When the neutral V(Hg) defect (next to 4 S) in Zn₅Hg₂S₆Se (space group #1) (supercell size: 28 atoms, reference: pure elements) is calculated with LDA (remark: doubtful: it includes the strain energy of another functional's geometry), the ΔEf is 2.8 eV.
We ran LDA on the neutral Baᵢ defect in matlockite-type BaFCl (supercell size: 24 atoms, reference: pure elements) (remark: doubtful: it includes the strain energy of another functional's geometry) and found that its ΔEf is 5.0 eV.
When the neutral Ti(Zn) defect in AlZnTi₂ (space group #123) (supercell size: 32 atoms, reference: pure elements) is calculated with MACE-MPA-0 (machine-learned potential), the ΔEf is 0.8 eV.
When a neutral Ir-on-In antisite in La3IrIn3Sn2 (space group P31m) (27-atom cell, from the pure elements) is calculated with r2SCAN, the ΔEf is 1.0 eV.
We ran HSE06 on the neutral Baᵢ defect in Ga₄Zn₃MgBa₂ (space group #115) (supercell size: 30 atoms, reference: pure elements) (remark: doubtful: it includes the strain energy of another functional's geometry) and found that its ΔEf is 3.4 eV.
We ran LDA on the neutral Al(Ga) defect (site 3 of 5) in ordered Ga₀.₈₇₅Al₀.₁₂₅Sb (space group #25) (supercell size: 32 atoms, reference: pure elements) (remark: doubtful: it includes the strain energy of another functional's geometry) and found that its ΔEf is -0.1 eV.
When the neutral Ga(Pd) defect in AlGa₄Pd (space group #140) (supercell size: 24 atoms, reference: pure elements) is calculated with HSE06 (remark: doubtful: it includes the strain energy of another functional's geometry), the ΔEf is 3.1 eV.
We ran HSE06 on the neutral Ni(Hf) defect in Ni₂Rh₃Hf₃B (space group #189) (supercell size: 27 atoms, reference: pure elements) (remark: doubtful: it includes the strain energy of another functional's geometry) and found that its ΔEf is 2.8 eV.
When the neutral V(B) defect in CsB₃H₃ (space group #225) (supercell size: 28 atoms, reference: pure elements) is calculated with PBEsol, the ΔEf is 3.0 eV.
When the neutral Si(Sn) defect in SnSi₁₀C (space group #6) (supercell size: 72 atoms, reference: pure elements) is calculated with r2SCAN, the ΔEf is -0.6 eV.
We ran HSE06 on a neutral Cd-on-Hg antisite (next to 4 S) in Cd5Hg2S6Se (space group Imm2) (28-atom cell, from the pure elements) (remark: doubtful: it includes the strain energy of another functional's geometry) and found that its ΔEf is -1.1 eV.
When the neutral Ru(Pt) defect (site 3 of 3) in Pt₅RuTi₂ (space group #55) (supercell size: 32 atoms, reference: pure elements) is calculated with r2SCAN, the ΔEf is 0.7 eV.
When the neutral V(Si) defect in MnCr₅Si₂ (space group #115) (supercell size: 32 atoms, reference: pure elements) is calculated with r2SCAN, the ΔEf is 3.9 eV.
When the neutral Geᵢ defect in RuPdCaGe₂ (space group #119) (supercell size: 25 atoms, reference: pure elements) is calculated with SOGGA (remark: doubtful: it includes the strain energy of another functional's geometry), the ΔEf is 2.9 eV.
We ran r²SCAN-L on a neutral Te-on-Se antisite (site 5 of 5) in Cd4Hg2Se5Te (space group Cm) (36-atom cell, from the pure elements) (remark: doubtful: it includes the strain energy of another functional's geometry) and found that its ΔEf is 0.4 eV.
We ran MS-PBEl on the neutral V(Sb) defect (next to 3 Sc and 3 Y) in Sc₃Y₅Sb₈ (space group #166) (supercell size: 32 atoms, reference: pure elements) (remark: doubtful: it includes the strain energy of another functional's geometry) and found that its ΔEf is 3.0 eV.
We ran HSE06 on a neutral Ru vacancy (next to 6 Ru and 8 Ta) in Ta3Ru4Cu (space group Pmmm) (32-atom cell, from the pure elements) (remark: doubtful: it includes the strain energy of another functional's geometry) and found that its ΔEf is 2.5 eV.
We ran r2SCAN on a neutral Zr-on-Ti antisite (site 2 of 2) in Hf3Zr3Ti2N8 (space group Cm) (48-atom cell, from the pure elements) and found that its ΔEf is -0.1 eV.
We ran PBEsol on the neutral S(Cu) defect in Cu₃FrS₂ (space group #164) (supercell size: 36 atoms, reference: pure elements) and found that its ΔEf is 1.1 eV.
When the neutral Teᵢ defect in Cd₄SSe₂Te (space group #38) (supercell size: 32 atoms, reference: pure elements) is calculated with r²SCAN+D4+SOC (remark: doubtful: it includes the strain energy of another functional's geometry), the ΔEf is 1.6 eV.
We ran r2SCAN on the neutral V(Co) defect in MoCoP₂ (space group #194) (supercell size: 32 atoms, reference: pure elements) and found that its ΔEf is 1.0 eV.
We ran r²SCAN+D3(BJ) on a neutral Zr-on-Nb antisite in ZrNbTe4 (space group C2/m) (36-atom cell, from the pure elements) and found that its ΔEf is -1.7 eV.
We ran BEEF-vdW on the neutral V(In) defect (4-fold site) in In₇Ni₃ (space group #229) (40-atom supercell, Ni-rich conditions) (remark: doubtful: it includes the strain energy of another functional's geometry) and found that its ΔEf is 1.4 eV.
When the neutral Hᵢ defect in Ga₈Co₄Y (space group #139) (supercell size: 26 atoms, reference: pure elements) is calculated with LDA (remark: doubtful: it includes the strain energy of another functional's geometry), the ΔEf is -0.3 eV.